Calculated properties

Compound & Space group & Case & Theory & Result \\
\hline
tetragonal CaCu$_3$Si & I4mm, No. 107 & - & HSE06 & density of states within about 0.2 eV of the Fermi level 0.294 states/eV per atom \\
hexagonal WNi$_3$ & P6$_3$/mmc, No. 194 & - & r2SCAN+rVV10 & density of states within about 0.2 eV of the Fermi level 0.892 states/eV per atom \\
cubic AuSn$_2$ & Fm$\bar{3}$m, No. 225 & - & rSCAN & density of states within about 0.2 eV of the Fermi level 0.510 states/eV per atom \\
rhombohedral Na$_2$IrNi & R3m, No. 160 & - & r2SCAN+D3(BJ) & density of states within about 0.2 eV of the Fermi level 0.645 states/eV per atom; mean Fermi velocity 2.067 10⁵ m/s; spin polarisation near the Fermi level -68.63 %; largest spin moment on one atom 0.768 μB \\
monoclinic Mg$_2$TiTaN$_4$ & P2/m, No. 10 & - & SCAN & density of states within about 0.2 eV of the Fermi level 0.240 states/eV per atom \\
monoclinic Cu$_2$HgGeTe$_2$SSe & Cm, No. 8 & -1.2% axial strain in the [001] direction & r2SCAN & density of states within about 0.2 eV of the Fermi level 0.060 states/eV per atom; energy relative to the unstrained cell 0.742 meV/atom; uniaxial stress, positive in tension -0.792 GPa \\
hexagonal TaTiSi & P$\bar{6}$2m, No. 189 & in the ZrTiSi lattice & HISS & density of states within about 0.2 eV of the Fermi level 0.425 states/eV per atom \\
Fe3PbSi2 & P-6m2 & - & r2SCAN & density of states within about 0.2 eV of the Fermi level 0.455 states/eV per atom; spin polarisation near the Fermi level 11.06 %; largest spin moment on one atom 2.488 μB \\
tetragonal MgScTi$_2$N & P4/mmm, No. 123 & - & r2SCAN+SOC & density of states within about 0.2 eV of the Fermi level 0.595 states/eV per atom \\
orthorhombic WTiO$_4$ & Imm2, No. 44 & - & r2SCAN & density of states within about 0.2 eV of the Fermi level 0.285 states/eV per atom \\
tetragonal Ca$_2$PtPd & P4/mmm, No. 123 & - & SCAN & density of states within about 0.2 eV of the Fermi level 0.254 states/eV per atom; mean Fermi velocity 7.373 10⁵ m/s \\
Ti3MoSi2 & Fmm2 & - & vdW-DF3-opt2 & density of states within about 0.2 eV of the Fermi level 0.772 states/eV per atom \\